Compound  Case  Theory  Remark  Result
cleavage of Si(SiH$_{3}$)F$_{2}$-H at the Si-H bond by OH⁻ in the presence of N(CH$_{3}$)$_{4}$⁺ in aqueous solution, as a model of silicon  3 additional explicit water molecules, 1 M preassociated etchant, associative pathway  PBE0-D3(BJ)/SMD//B3LYP-D4  this method missed its lab check  reactant-complex free energy at 25 °C, referenced to the free reactants 26.5 kJ mol⁻¹; relative free energy ΔG of the adduct IM1 at 25 °C (separated reactants taken as zero) -56.1 kJ mol⁻¹; ΔG of the second intermediate vs. separated reactants (bond broken, new group bound to the center, 25 °C) 0.0 kJ mol⁻¹; G(product complex) − G(separated reactants) at 25 °C -132.6 kJ mol⁻¹
aqueous cleavage of the Si-O bond of Si(CF$_{3}$)(OH)$_{2}$-OSiH$_{3}$ (a cluster model of a low-k film or a silane's monolayer) by water (helped by H$_{3}$PO$_{4}$)  associative attack at 1 molar etchant, with 3 more water molecules included explicitly  ωB97M-V/C-PCM//B3LYP-D4  this method missed its lab check  reactant-complex free energy at 25 °C, referenced to the free reactants 16.9 kJ mol⁻¹; Gibbs energy of activation Δ‡G for TS1 measured from the isolated reactants (formation of the Si-O bond, 25 °C) 50.6 kJ mol⁻¹; relative free energy ΔG of the adduct IM1 at 25 °C (separated reactants taken as zero) 50.7 kJ mol⁻¹; TS2 free energy vs. free reactants (2 H transfers, 25 °C) 77.0 kJ mol⁻¹; relative Gibbs energy of the adduct INT2 (25 °C, separated reactants as zero) 49.5 kJ mol⁻¹; ΔG(separated reactants → H-transfer TS3) at 25 °C 66.9 kJ mol⁻¹
aqueous cleavage of the Si-P bond of SiH2(OH)-PH2 (a cluster model of phosphorus-doped silicon) by OH⁻ with N(CH3)4⁺  3 additional explicit water molecules, 1 M preassociated etchant, associative pathway  r2SCAN-D4/SMD//B3LYP-D4  this method missed its lab check  reactant-complex free energy at 25 °C, referenced to the free reactants -22.6 kJ mol⁻¹; Gibbs energy of activation for TS1 measured from the separated reactants (Si-O formation and H transfer, 25 °C) 32.8 kJ mol⁻¹; relative free energy ΔG of the adduct IM1 at 25 °C (separated reactants taken as zero) -1.6 kJ mol⁻¹; ΔG of the second intermediate vs. separated reactants (bond broken, new group bound to the center, 25 °C) -30.9 kJ mol⁻¹; ΔG(separated reactants → H-transfer TS3) at 25 °C -35.2 kJ mol⁻¹; G(product complex) − G(separated reactants) at 25 °C -81.2 kJ mol⁻¹
oxidation of the Si-C bond in the SiC-or-SiCO model cluster Si(OH)F$_{2}$-CH$_{2}$SiH$_{3}$ by H$_{2}$SO$_{5}$ in water  nonconcerted oxidation, 3 additional explicit H₂O, 1 M preformed etchant complex  r2SCAN-D4/SMD//B3LYP-D4  this method missed its lab check  reactant-complex free energy at 25 °C, referenced to the free reactants 16.7 kJ mol⁻¹; ΔG of the adduct intermediate with respect to the separate reactants at 25 °C 59.1 kJ mol⁻¹; ΔG‡_TS2 vs. infinitely separated reactants, C-O formation, Si-C and O-O scission, H transfer, 25 °C 87.3 kJ mol⁻¹; G(product complex) − G(separated reactants) at 25 °C -299.8 kJ mol⁻¹